First-principles data

At the optB88-vdW//rev-vdW-DF2 level, atomic Cl adsorbed on Al/Cu-terminated η2-CuAl(001) (axes b < c < a) (remark: the same calculation in rev-vdW-DF2 missed its lab check on binding energies) shows a harmonic free energy of adsorption at 10 Pa (200 °C) of -3.14 eV, a harmonic free energy of adsorption at 10 Pa (300 °C) of -2.95 eV and a harmonic free energy of adsorption at 10 Pa (400 °C) of -2.75 eV.